Calculated properties

orthorhombic SrCuO₂, W substituting for Cu (W(Cu)), 1 of 8 replaced; r2SCAN meta-GGA; electronic density of states near the Fermi level (within about 0.4 eV): 0.192 states/eV per atom
Sc₄SiTe₃ (I4/mmm, no. 139), Ni substituting for Si (Ni(Si)), 1 of 4 replaced; DFT (PBEsol); electronic density of states near the Fermi level (within about 0.4 eV): 0.458 states/eV per atom
Pt2SSe2Te (Cm), N substituting for S (site 1 of 2), 1 in 6; HSE06+D3(BJ); electronic density of states near the Fermi level (within about 0.4 eV): 0.122 states/eV per atom
Y₂Pt₃AlGe₄ (P4̄m2, no. 115), Pb substituting for Ge (Pb(Ge)) (site 3 of 3), 1 of 16 replaced; optPBE-vdW; electronic density of states near the Fermi level (within about 0.4 eV): 0.310 states/eV per atom
LaY₂Mn₄Sn₄ (Immm, no. 71); HSE06 hybrid DFT; electronic density of states near the Fermi level (within about 0.4 eV): 0.428 states/eV per atom; electron spin polarization in an energy window around EF: -60.71 %; largest atomic spin magnetic moment: 4.339 Bohr magnetons
WRh₂Co (Amm2, no. 38), Cu substituting for Co (Cu(Co)), 1 of 8 replaced; r2SCAN meta-GGA; electronic density of states near the Fermi level (within about 0.4 eV): 0.580 states/eV per atom; electron spin polarization in an energy window around EF: -2.41 %; net spin magnetic moment per cell: 8.769 Bohr magnetons; largest atomic spin magnetic moment: 1.549 Bohr magnetons
In₃Au₃PdSn₂ (P3m1, no. 156), neutral In vacancy defect (Vac(In)) (6-fold site), 36 atoms/cell; HSE06 hybrid DFT; electronic density of states near the Fermi level (within about 0.4 eV): 0.319 states/eV per atom
Mn₂CoSn (F4̄3m, no. 216), Ti substituting for Mn (Ti(Mn)) (next to 4 Mn and 4 Sn), 1 of 16 replaced; DFT (PBEsol) (remark: doubtful); electronic density of states near the Fermi level (within about 0.4 eV): 0.939 states/eV per atom; electron spin polarization in an energy window around EF: 10.58 %; largest atomic spin magnetic moment: 2.982 Bohr magnetons
Ta₃V₃Rh₂ (R32, no. 155); DFT (PBEsol) (remark: doubtful: the average over energy may be far from the value at the Fermi level itself, and can even change the other way); electronic density of states near the Fermi level (within about 0.4 eV): 0.887 states/eV per atom
ZrSnS₂Te₂ (P3m1, no. 156), Ga substituting for Sn (Ga(Sn)) (next to 6 S), 1 of 8 replaced; r2SCAN+D3(BJ); electronic density of states near the Fermi level (within about 0.4 eV): 0.275 states/eV per atom
NbV₄Pt₅ (P4/mmm, no. 123), Au substituting for Pt (Au(Pt)) (site 3 of 3), 20% Au doping; r2SCAN meta-GGA; electronic density of states near the Fermi level (within about 0.4 eV): 0.825 states/eV per atom
Ti₃Ta₂NbRu₆ (P3̄m1, no. 164), Zr substituting for Ta (Zr(Ta)), 1 of 8 replaced; SOGGA11; electronic density of states near the Fermi level (within about 0.4 eV): 1.055 states/eV per atom